[HISS] AlPtRuTi (space group I-4m2): density of states within about 0.4 eV of the Fermi energy = 0.193 states/eV per atom
[TASK] MoO4Sn (space group I41md) (remark: not the ground state): density of states within about 0.4 eV of the Fermi energy = 0.162 states/eV per atom, spin polarization near E_F = 100 %, maximum local spin moment = 1.910 Bohr magnetons
[MS1] Zr2S (space group Cmcm): density of states within about 0.4 eV of the Fermi energy = 0.479 states/eV per atom
[MS-PBEl] L10 PtZn: density of states within about 0.4 eV of the Fermi energy = 0.221 states/eV per atom
[r²SCAN+rVV10] RuSiTi (space group Pnma): density of states within about 0.4 eV of the Fermi energy = 0.444 states/eV per atom
[rVV10] AuSe (space group C2/m): density of states within about 0.4 eV of the Fermi energy = 0.161 states/eV per atom
[OFR2] Mo3Ta (space group Immm): density of states within about 0.4 eV of the Fermi energy = 0.501 states/eV per atom
[HSE06] Ga2InTe2 (space group Cm): density of states within about 0.4 eV of the Fermi energy = 0.271 states/eV per atom, alloy formation enthalpy from the R-3m parent compounds In3Te2 and Ga3Te2 = 4.325 meV/atom
[r²SCAN] AlPt2Sc3 (space group Immm): density of states within about 0.4 eV of the Fermi energy = 0.577 states/eV per atom
[LDA] CdLa4NiO4 (space group Cmmm): density of states within about 0.4 eV of the Fermi energy = 0.528 states/eV per atom
[r²SCAN+rVV10] Co4Cr (space group I4/m) (remark: doubtful): density of states within about 0.4 eV of the Fermi energy = 1.037 states/eV per atom, spin polarization near E_F = -58.85 %, maximum local spin moment = 2.731 Bohr magnetons
[vdW-DF-cx] SrRu2GaAs (space group I4mm): density of states within about 0.4 eV of the Fermi energy = 0.562 states/eV per atom
[TM] TiZr3Pd2 (space group P4mm): density of states within about 0.4 eV of the Fermi energy = 0.776 states/eV per atom
[PBEsol] B4ScY (space group Pmma), superlattice with a 2 + 2 repeat: density of states within about 0.4 eV of the Fermi energy = 0.338 states/eV per atom, VRH shear modulus G = 172.9 GPa, aggregate Young's modulus Y (VRH) = 395.1 GPa, ν_H = 0.143, longitudinal sound velocity v_l (polycrystalline) = 9.592 km s⁻¹, v_t (polycrystal) = 6.193 km s⁻¹
[HSE06] AlFe2Si (space group Fm-3m): density of states within about 0.4 eV of the Fermi energy = 0.326 states/eV per atom, max. Γ phonon freq. (computed cell) = 407.1 cm⁻¹
[r²SCAN] Cd5S2SnTe4 (space group Cm): density of states within about 0.4 eV of the Fermi energy = 0.122 states/eV per atom